Crystal & Symmetry & System & Functional & Remark & Result \\
\hline
step Rh(CH2CHCH2)* + H* ⟶ CH3CHCH2* + Rh* on the Rh(100) slab & - & - & RPBE//rev-vdW-DF2 & this method puts whole depositions too far uphill & reaction energy for separately adsorbed reactants and products 0.19 eV \\
anion-site Se-doped (8.33%) layered hexagonal Zn0.67Mg0.33O, constrained flat & - & fully relaxed, single Zn32Mg16O44Se4 SQS & r2SCAN & not checked against measurements & energy difference from the wurtzite phase, E − E_wurtzite 114.6 meV per formula unit \\
bare cubic TaN(100), distorted & - & reaction BH3 → BH2* + H* (dissociative adsorption), slab model with a 1.54 nm² lateral cell & transition-state theory on RPBE//r2SCAN+rVV10 & r2SCAN+rVV10 missed its lab check on barriers; its electronic state is in doubt; the ideal slab's distortion is peculiar to this cell & lg(k/s⁻¹), adsorbed state → TS, at 100 °C 4.3; lg(k/s⁻¹), adsorbed state → TS, at 200 °C 6.2; lg(k/s⁻¹), adsorbed state → TS, at 300 °C 7.6; lg(k/s⁻¹), adsorbed state → TS, at 400 °C 8.5 \\
wurtzite GaN & - & Au_i, spin-1/2 center with charge 0 and roughly C1 symmetry & r2SCAN on HSE06 geometries & - & net unpaired spin on all gold atoms combined 0.01 electrons; net unpaired spin on all gallium atoms combined 0.50 electrons; net unpaired spin on all nitrogen atoms combined 0.49 electrons \\
bare non-crystalline Al2O3 & - & C atom (in C5H7O2; bonded to O and 2 C; one of 2 alike) of reacted acetylacetone (enol) (split into C5H7O2 (on Al) and H (on O)), θ = 0.90 nm⁻² & r2SCAN on r2SCAN+rVV10 geometries & one small patch, and a learned potential made the glass; other products may be lower; less sure, as electrons probably drifted into a level that the hole pulls down & Bader charge on C in the core-hole state, including the charge of the hole -0.38 e; increase in the adsorbate's Bader electron population with the core hole (an overestimate of the charge transfer) 0.14 \\
a shorted capacitor of polar (Pca21) Hf0.5Zr0.5O2 (001) between Ti-ended TiN(111) electrodes & - & 8 cation planes thick, ordered alloy, rock-salt TiN strained to fit the film, abrupt single-domain model, polarization counted from cubic fluorite, with 1/2 O removed and 1/2 F added for each outermost cation at its top interface, at the top electrode & spin-polarized r2SCAN+rVV10 on geometries relaxed without spin & the same calculation in r2SCAN+rVV10 missed its lab check; includes any change in the interface's bonding & electron barrier change ΔΦn upon polarization switching (away from the electrode minus toward it) 0.16 eV \\
elementary step CH2CHCHCH2* + * → CH2CHCHCH* + H* on Ni2Al3(10-11) with Al termination & - & - & rev-vdW-DF2 & - & breaking C-H bond distance at the TS 1.62 angstrom; absolute value of the transition-state imaginary frequency, frozen slab 1135 cm-1; net QTAIM charge on the adsorbate in the transition state -2.32 e; ZPE(TS) − ZPE(reactant state) -0.24 eV \\
ordered Hf0.5Zr0.5O2 & #7 & nearest-neighbor Ga_Hf–N_O pair, polar orthorhombic phase, Hf and Zr in alternate (001) planes, charge +1, spin 1/2, on the O site with 2 Hf and 1 Zr at a mean 2.11 Å, about C1 symmetry, nucleus: Ga with 4 O at 1.86 to 2.15 Å and 1 N at 1.92 Å, part of the defect, 1.92 Å from the atom with the most spin & HSE06 & - & nuclear quadrupole coupling constant (NQCC) of gallium-69 -43.7 MHz; EFG asymmetry (Vxx − Vyy)/Vzz 0.82; net spin within the atom's Voronoi cell -0.005 electrons; s-orbital spin population in the atom's PAW sphere -0.009 electrons; net p-electron spin within the atom's projector augmented-wave sphere -0.007 electrons; atomic d spin population ρd (PAW sphere) 0.005 electrons \\
reaction CO* → C* + O* on Al/Cu-terminated θ-CuAl2(101) & - & - & harmonic transition-state theory on RPBE//rev-vdW-DF2 & the surface itself rearranges & 300 °C reverse rate constant per site at unit coverages, log10(k/s⁻¹) -3.2 \\
amorphous SiO2 with 2.1 OSiMe3 and 2.1 OH per nm² & - & recoil ejection of OH from the surface, kick along the outward normal to the group OH as a whole, which has 1 O-Si bond to the surface and whose O lies 4.09 Å below the highest atom, 1.45 nm² cell at 0 K, one trajectory after a recoil of 8.33 eV & r2SCAN molecular dynamics & may be off, as the trajectory didn't conserve energy well; a learned potential made the glass & kinetic energy of the OH centre-of-mass motion normal to the surface after 5.64 fs 7.24 eV; kinetic energy of the OH centre-of-mass motion normal to the surface after 11.57 fs 5.31 eV; kinetic energy of the OH centre-of-mass motion normal to the surface after 19 fs 3.32 eV; kinetic energy of the OH centre-of-mass motion normal to the surface after 27.68 fs 1.80 eV; kinetic energy of the OH centre-of-mass motion normal to the surface after 42.63 fs 0.67 eV; kinetic energy of the OH centre-of-mass motion normal to the surface after 68.13 fs 0.11 eV \\
amorphous In-Zn-O with In:Zn = 1:2 & - & Zn atom (bonded to 5 O at 2.03 to 2.25 Å), pristine structure from quench run 4 & LAK on r2SCAN geometries & such values missed their lab check; a learned potential made the glass & C_Q(⁶⁷Zn) -12.9 MHz \\
the aqueous cleavage of the Si-N bond of Si(SiH3)3-NHSiH3 (a cluster model of silicon-rich nitride) by OH⁻ & - & 3 further explicit waters, etchant at 1 mol/L, associative path & ωB97M-V/SMD//B3LYP-D4 & this method missed its lab check; the change with temperature is unreliable; ωB97M-V's Si-N barriers are far below those from measured etch rates & overall free-energy barrier ΔG‡ (80 °C, largest climb from the reactants or any earlier minimum) 71.5 kJ/mol; lg(k/s⁻¹) per bond from Eyring theory at 80 °C and c(etchant) = 1 mol/L 2.3 \\
beta-Ga2O3 & C2/m & Hf on Ga's site next to interstitial H, in its lowest form at each charge & DD-r2SCAN & not checked against measurements & lowest eigenvalue of the elastic dipole tensor in charge state 0 (positive for lattice expansion) 11.1 eV; P2 (q = 0), elastic dipole tensor eigenvalue with P1 ≤ P2 ≤ P3 (positive for expansion) 15.5 eV; largest principal value of the elastic dipole tensor in charge state 0 (positive for lattice expansion) 16.8 eV \\
the reaction HCHO* → HCO* + H* on Ru(0001) precovered with 11.8 O per nm² & - & 1.02 nm² cell & rev-vdW-DF2 & this method missed its lab check on clean surfaces' barriers; the barrier may be too high, as the path starts above the reactants' lowest state & activation energy (Ea) relative to the adsorbed reactant state 0.64 eV; ETS − E(separately adsorbed products) 0.69 eV; TS energy shift, covered minus clean surface, gas-referenced 1.40 eV \\
ZB GaAs & - & nearest-neighbor O_As–Si_As pair, charge -1, spin 1/2, about C1 symmetry, nucleus: As with 4 Ga at 2.44 to 2.47 Å, 2.47 Å from the atom with the most spin & HSE06 & this charge is never the stable one; the isotropic part lacks core polarization; in a test radical the isotropic part was over 25% off the all-electron value & ⁷⁵As isotropic hyperfine coupling constant a_iso 105 MHz; b(⁷⁵As) (anisotropic hf term, A∥ = a + 2b) 14.8 MHz \\
a regular Si-O bond near the interface of HfO2/SiO2 on Si0.75Ge0.25(001) strained to Si & - & 1.7 Å into the amorphous SiO2 from interface 1, the upper (001) face of Si0.75Ge0.25 against SiO2, total charge 0, reaction: among the atoms of Si-O + H2O, a step that breaks Hf-O and O-H and forms O-H and Si-O & r2SCAN+rVV10 & one path at one site in one model; an end point may not be fully relaxed; not checked against measurements & reaction energy 2.38 eV \\
6-atom Re nanocluster on a single-layer 1T-PtSe2 nanosheet & - & - & r2SCAN+rVV10 & this method missed its lab check; reactions weren't searched for, so a lower one may exist & energy of the surface-bond-breaking configuration relative to the lowest-energy intact configuration -8.36 eV \\
Hf0.5Zr0.5O2 in the polar orthorhombic Pca2_1 structure with Se substituted on 1.56% of the anion sites & - & fully relaxed, single Hf16Zr16O63Se SQS & PBEsol & not checked against measurements & Hill-averaged bulk modulus 209 GPa; shear modulus (Voigt–Reuss–Hill average) 102 GPa \\
β-Si3N4 (0001) surface without adsorbates & - & F atom (in CHF; bonded to C) of reacted CHF3 (split into CHF (on N) and 2 × F (on Si)), θ = 0.67 nm⁻² & r2SCAN ΔSCF on r2SCAN+rVV10 geometries & its lab check passed, but had no case like this; the surface is metastable, as it has a lower form; other products may be lower; less sure, as electrons probably drifted into a level that the hole pulls down & BE(F 1s) relative to E_vac of the surface prior to adsorption (single-line experimental calibration) 693.84 eV \\
vacancy-compensated Eu-doped Hf0.5Zr0.5O2 in the antipolar Pbca structure, 18.8% Eu on cation sites, 4.69% V_O on O sites & - & fully relaxed, single Hf13Zr13Eu6O61 SQS & r2SCAN+rVV10 & the antipolar phase is strongly distorted; a more distorted form of the stress-free antipolar phase is lower & CN_eff(O) 3.4; average bond length lav of O 2.160 angstrom \\
wurtzite ZnO & P63mc & Cu on Zn's site, charge +1, 2 unpaired electrons & r2SCAN & sensitive to a small gap between the defect's levels & Cu–O bond-stretching stiffness for each of the 3 O atoms closest to Cu 6.1 eV/Å²; bond-stretching force constant k between Cu and its 4th closest O atom 5.0 eV/Å² \\
amorphous In-Ga-Zn oxide (In:Ga:Zn = 3:1:1) & - & O atom (bonded to 2 In and 1 Ga at 1.97 to 2.28 Å), defect-free, quenched sample 5 & r2SCAN with semicore states & such values missed their lab check; a learned potential made the glass & ¹⁷O C_Q -4.06 MHz \\
interstitial N in the coincidence interface of θ-CuAl2(001), terminated by Al, with WC-type TaN(0001), terminated by Ta & - & areal solute density 1/1.08 nm⁻², commensurate 3:15 surface cells, θ = 15°, ε(TaN) = 0.1%, -3.7% & PBEsol & the same calculation in r2SCAN missed its lab check; an idealized interface, with no sites tried inside the TaN; the conductor would break within itself first; the fracture surfaces are metastable & solute-induced change in the work of separation per solute atom in the Rice-Wang model, solute on the CuAl2 side after fracture (negative = embrittling) 0.03 eV \\
bare AlN (10-10) substrate & - & C atom (bonded to 3 H and C; C-C 1.52 Å) of intact adsorbed SiH3(NiPr2), θ = 1.08 nm⁻² & r2SCAN ΔSCF on r2SCAN+rVV10 geometries & its lab check passed, but had no case like this; at best metastable, as a reacted form is lower & BE(C 1s) relative to E_vac of the surface prior to adsorption (single-line experimental calibration) 290.10 eV \\